Computed values

With DFT-PBEsol, we obtain for AlB2-type CrB2(11-20) (space group P6/mmm, no. 191) (5.9 Å thick film) a magnetic moment per atom of 0.12 Bohr magnetons per atom. Calculations on the (0001) surface of Al2Cu (space group P-3m1) (18.7 Å film) with DFT-PBEsol (remark: doubtful: it includes the strain energy of another functional's geometry) yield a surface formation energy of 1.37 J/m². With r2SCAN+rVV10, we obtain for La3YO6(11-20) (space group P3m1, no. 156) (7.7 Å thick film) an electron affinity of 1.04 eV. With DFT (r2SCAN), we obtain for a two-dimensional structure of H2P2ZrO6 (space group P-3m1, no. 164) (1 monolayer) a theoretical lowest direct bandgap of 4.904 eV. Calculations on InGaMgO4(11-20) (space group R3m, no. 160) (6.7 Å thick film) with MACE-MPA-0 (machine-learned potential) yield a surface formation energy of 1.05 J/m². Calculations on Ga3AlIn2N6(10-10) (space group P31m, no. 157) (14.8 Å thick film) with PBE+D3(BJ) (remark: doubtful: it includes the strain energy of another functional's geometry) yield a surface formation energy of 1.78 J/m². Calculations on TaNbO5 (space group Pm, no. 6) with DFT-PBEsol yield a theoretical largest energy gap near the Fermi level of 1.608 eV and a theoretical energy separation between the highest filled and lowest empty states of 1.608 eV. Calculations on CdHgZnTe3(010) (space group Cm, no. 8) (6.9 Å thick film) with DFT-PBEsol yield an electron affinity of 4.01 eV. With DFT-PBE, we obtain for the (111) surface of Co3Cu (space group Pm-3m) (6.1 Å film) an average nearest-neighbor distance ⟨dNN⟩ of 2.460 Å, a slab thickness d between the centres of the outermost atoms of 4.213 Å and a minimum atomic pair distance r_min of 2.446 Å. With DFT-PBE, we obtain for GeSi2N4(010) (space group P21/m, no. 11) (4.5 Å thick film) an ionization energy of 5.94 eV. Calculations on neutral vanadium on the W site in WVSe4 (space group P-6m2, no. 187) (relative to the pure elements, supercell of 24 atoms) with PBE+D3(BJ) yield an energy of formation of -0.22 eV. Calculations on a two-dimensional structure of FeS (space group P4/nmm, no. 129) (1 monolayer) with DFT-PBE (remark: doubtful: it includes the strain energy of another functional's geometry) yield a formation energy of -0.49 eV per atom. With DFT-PBEsol, we obtain for a neutral Ga vacancy (site 2 of 4) in Ga3AlSb2As2 (space group Pmm2) (32-atom cell, from the pure elements) (remark: doubtful) an energy of formation of 1.73 eV. Calculations on ordered LuAl0.5Ga0.5O3 (space group R3, no. 146) with DFT (r2SCAN) yield a hole effective mass (harmonic mean over directions) of 2.241 m0, a Hill shear modulus of 89.74 GPa, a Young's modulus (Voigt–Reuss–Hill average) of 227.8 GPa, a maximum zone-centre vibrational frequency of the computational cell of 716.6 cm^-1, an excess enthalpy over a mechanical mixture of R3c LuAlO3 and R3c LuGaO3 of 8.417 meV per atom and a VRH Poisson's ratio of 0.269. With DFT-PBE, we obtain for a neutral Ge vacancy in GeSiO4 (space group Cmmm) (24-atom cell) (remark: doubtful: the moment doesn't fit the electron count, so bands are partly filled on this k-mesh) a net magnetic moment of the simulation cell (spin only) of 0.505 μB and a largest local spin magnetic moment μ_spin of 0.060 μB. Calculations on a sheet of monoclinic As2Se3 (space group P21/c) (3 layers) with PBE+D3(BJ) yield an ionization energy of 5.06 eV. With DFT-PBEsol, we obtain for GaAlO3 (space group R3c, no. 161) a formation energy of -2.52 eV per atom. Calculations on Pb_In (site 2 of 3) in ordered In0.75Ga0.25P0.5As0.5 (space group P1, no. 1) (1 of 12 replaced) with DFT (LDA) (remark: doubtful: it includes the strain energy of another functional's geometry) yield a ΔE_sub of 1.19 eV. With DFT-PBE, we obtain for neutral Cd_Sn (site 2 of 2) in Cd2Sn3O8 (space group C2/m, no. 12) (supercell of 26 atoms) a net magnetic moment of the simulation cell (spin only) of 2 μB and a largest local spin magnetic moment μ_spin of 0.267 μB. Calculations on a two-dimensional structure of CdI2-type GeI2 (space group P-3m1, no. 164) (2 monolayers) with PBE0@PBE yield an ionization energy of 6.56 eV. With HSEsol, we obtain for ordered HgSe0.5Te0.5(11-20) (space group R3m, no. 160) (4.5 Å thick film) an electron affinity of 3.76 eV. With DFT-PBE, we obtain for Co3Au (space group Pm-3m, no. 221) a bulk modulus B0 of 186 GPa. Calculations on Ge5C3 (space group P-43m, no. 215) with DFT-PBE yield a bulk modulus B0 of 121 GPa. With r2SCAN+SOC, we obtain for ordered Hf0.4Zr0.6N (space group C2/m, no. 12) a density of states within about 0.2 eV of the Fermi energy of 0.313 states/eV per atom.